Computed values

the reaction MoO2(acac)2* + O* → MoO2(acac)* + CH3C(O)2CHC(CH3)O* on Mo(110), acac: acetylacetonate / harmonic transition-state theory on optB88-vdW//rev-vdW-DF2 (remark: the same calculation in rev-vdW-DF2 missed its lab check on barriers; the saddle has no imaginary mode on a rigid slab) / log10 of the site-normalized forward rate constant in s⁻¹ at unit coverages, 200 °C -5.2 / log10 of the site-normalized forward rate constant in s⁻¹ at unit coverages, 300 °C -2.1 / log10 of the site-normalized forward rate constant in s⁻¹ at unit coverages, 400 °C 0.0 / log10 kb (s⁻¹ per site, unit coverages) at 300 °C 0.4